formula  symmetry  system  experiment  method  remark  calculated band gap [eV]
cubic Li2S  -  -  -  RPBE  -  3.58
GaKMg2  F-43m  -  -  r2SCAN  -  0.00
NNa3  P63/mmc  -  -  RPBE  -  0.00
HgMg3S2Se2  P3m1  -2% biaxial strain in the (11-20) plane  -  GW (G0W0@PBE)  -  1.89
wurtzite AlN  P63mc  -  band gap = 6.2 eV (2H, 300 K)  LDA  -  4.37
HfN2Zr  Amm2  -  -  r2SCAN  -  0.00
CuPt-ordered GaInSb2  -  -  Ga0.5In0.5Sb (alloy, F-43m): band gap = 0.43 eV  SCAN  -  0.00
H4K4NiPt  P4/mmm  -  -  PBEsol  doubtful: the gap is so narrow that the bands may be crossed or inverted  0.09